{"formula": "MoPt2", "sg": "No. 71", "case": "-2% uniaxial strain along [010]", "xc": "r2SCAN", "maximum distance from Mo to its first-shell neighbors [Å]": 2.818, "average transverse strain [%]": 0.772}
{"formula": "B19 MoPt", "case": "+1% uniaxial strain along [001]", "xc": "r2SCAN", "maximum distance from Mo to its first-shell neighbors [Å]": 2.854, "average transverse strain [%]": -0.239}
{"formula": "wolframite-type zinc molybdate", "case": "-1.5% biaxial strain in the (100) plane", "xc": "HSE06", "maximum distance from Mo to its first-shell neighbors [Å]": 1.866, "perpendicular strain ε⊥ along the (100) normal [%]": 1.296}
{"formula": "Hf2Mo", "sg": "No. 63", "case": "+2% uniaxial strain along [010]", "xc": "r2SCAN", "maximum distance from Mo to its first-shell neighbors [Å]": 2.970}